Simulation summary

With r2SCAN with independent particles and HSE06's gap, at long wavelengths, we obtain for orthorhombic MgTi5Sb2O16 in Cmmm, No. 65 a long-wave birefringence by independent particles of 0.190 and a long-wave refractive index by independent particles of 2.23. With r2SCAN+rVV10, we obtain for tetragonal K2OsO2(OH)4 in I4/mmm, No. 139 a density of 4.57 g/cm³, an energy above competing phases of 240 meV/atom and a cohesive energy of 3.96 eV/atom. With r2SCAN meta-GGA, we obtain for tetragonal LiGaAl2 intermetallic in P4/mmm, No. 123 a formation energy of -0.12 eV per atom. Calculations on trigonal bismuth telluroiodide (BiTeI) in P-3m1, No. 164 with rev-vdW-DF2 yield a net magnetic moment of 0.00 μB per atom. Calculations on CuHS in P21 with r2SCAN+D4, averaged at 300 K yield a mean hole mass of 1.47 mₑ. With PET-OMAD, harmonic, on a structure that the potential relaxed and DFT didn't, we obtain for trigonal barium thallium lead hydride (BaTlPbH) in P3m1, No. 156 (element: Ba) a lowest optical phonon at Γ (negative if imaginary) by a learned potential of 70 cm⁻¹, a highest phonon at Γ without the LO shift by a learned potential of 759 cm⁻¹, a lowest phonon among the waves that double the cell (negative if imaginary) by a learned potential of 11 cm⁻¹, a most imaginary phonon (negative, or 0 if there is none) by a learned potential of 0 cm⁻¹, a top of the phonon spectrum by a learned potential of 900 cm⁻¹ and a mean phonon frequency by a learned potential of 207 cm⁻¹. Calculations on La3Y2Si3 in P63/mcm with r2SCAN meta-GGA yield a volume of 27.8 Å³ per atom. With HSE06 hybrid DFT, we obtain for tetragonal radium strontium fluoride (Ra2SrF6) in I4/mmm, No. 139 a calculated least direct gap of 8.04 eV, a density of 6.04 g/cm³ and an energy above competing phases of 29 meV/atom. Calculations on monoclinic CuSi2P2 in Cm, No. 8 with r2SCAN meta-GGA yield a density of 3.32 g/cm³, a cohesive energy of 4.13 eV/atom and a states at Fermi level of 0.266 per eV per atom. Calculations on SrBAsO5 in P3121 with r2SCAN meta-GGA yield a volume of 12.5 Å³ per atom. With DFT-LDA, we obtain for MgCl2 in Pnma a reflectance at 58.4 nm by TDDFT of 8.5 %, a reflectance at 30.4 nm by TDDFT of 0.24 %, a depth of absorption at 58.4 nm by TDDFT of 12.6 nm, a depth of absorption at 30.4 nm by TDDFT of 373.6 nm and a depth of absorption at 30.4 nm over that at 58.4 nm of 29.5. Calculations on GePSeS2 in P21/c with r2SCAN+D4 yield a volume of 23.5 Å³ per atom.